Q: What does r²SCAN on r²SCAN+rVV10 geometries give for a surface Hf atom (bonded to 6 O, and to Cl of the adsorbate; 1.9 Å below the adsorbate-free surface's top heavy atom; one of 2 alike) beside the adsorbed product of the step O-H* + Si2Cl6 → O-Si(SiCl3)Cl2* + HCl (SiCl3 = trichlorosilyl) on HfO$_{2}$($\bar{1}$11) (monoclinic, hydroxylated, 2.3 terminal OH nm⁻² + 2.3 bridging OH nm⁻²) (coverage 0.76 per nm²) (remark: the product may have lower forms; less sure, as electrons probably drifted into a level that the hole pulls down)?
A: The net Bader charge of the core-ionized hafnium atom, core-hole charge included is 2.76 e.